Simulation summary

| Crystal | Symmetry | Case | Functional | Remark | Result |
|---|---|---|---|---|---|
| Ta2NbC3 | P-6m2 | -3% uniaxial strain along [0001] | PET-MAD-S 1.6 (machine-learned potential) | - | V/N 12.7 Å³ per atom |
| monoclinic Ge2K2Se5 | P21/m | - | DFT (PBE) | doubtful: the k-points may have missed a band edge, or a crossing of bands | calculated bandgap energy 1.80 eV |
| orthorhombic PbSSnTe | Pmm2 | -0.5% biaxial strain in the (001) plane | SevenNet-l3i5 (machine-learned potential) | - | V/N 31.6 Å³ per atom |
| BiSb3Te6 | - | two-dimensional crystal, +3% biaxial strain in its plane | DFT (PBEsol) | doubtful: the k-points may have missed a band edge, or a crossing of bands | IP 5.24 eV |
| monoclinic ordered In0.5Al0.5P0.5As0.5 | Pm | - | HSE06@PBE | - | calculated smallest valence-to-conduction band gap at the same k-point 1.798 eV |
| hexagonal Al3C4Zr2 | P63/mmc | - | DFT (PBEsol) | - | V/N 11.9 Å³ per atom |
| monoclinic IrMoNi2Si4 | Pm | on the lattice of IrCoNi2Si4 | DFT (PBEsol) | - | mean nearest-neighbour distance 2.309 Å; ⟨dNN⟩ (Mo site, 10-fold coordination) 2.542 Å |
| trigonal Al4As5In2P | P3m1 | +1.8% shear strain between [1-100] and [11-20] | PET-OMat-S (machine-learned potential) | - | total energy per atom referenced to zero strain 0.485 meV atom⁻¹; σ_shear 0.409 GPa |
| orthorhombic GeO2Pb | Cmc21 | - | rev-vdW-DF2 | - | calculated smallest valence-to-conduction band gap at the same k-point 1.780 eV |
| HfW4C5 | P-6m2 | - | DFT (PBE) | doubtful: it includes the strain energy of another functional's geometry | ΔHf -0.17 eV/atom |
| rhombohedral InPd5Sn | R3m | - | DFT (PBEsol) | - | calculated bandgap energy 0.00 eV |
| TiMoN2 | P-6m2 | - | PET-MAD-S 1.6 (machine-learned potential) | - | C44 217.3 GPa |